Simulation summary

The initial uptake of tricarbonyl(trimethylenemethane)ruthenium after the inhibitor acetic acid (100 Pa; a layer with a one-molecule gap in each cell wherever it stays) on bare W(110) vs. a-SiO2 (4.1 OH/nm²) (precursor at 10 Pa) was studied in transition-state theory on r²SCAN+rVV10 (no better than guessing on published processes) (remark: this method missed its lab check on sticking probabilities; first steps on ideal surfaces, not a film's selectivity; one patch of a glass that a learned potential made; the reference surface relaxed to a lower form; the slab has a lower form; this approach missed its lab check on selectivity; uptake on W(110) is rough), where its decadic logarithm of the uptake rate ratio r(W(110))/r(SiO2) at 150 °C equals -14.2.